DFT results

[r2SCAN+rVV10] BiTeZr3 (space group #11): G = 43 GPa, Young's modulus E = 109 GPa
[r2SCAN+rVV10] In5La (space group #71): G = 25 GPa, Young's modulus E = 65 GPa
[DFT (PBEsol)] Ni2TiSn (space group Fm-3m): G = 41 GPa, Young's modulus E = 114 GPa
[r2SCAN meta-GGA] Mg3O6W (space group #148): G = 73 GPa, Young's modulus E = 188 GPa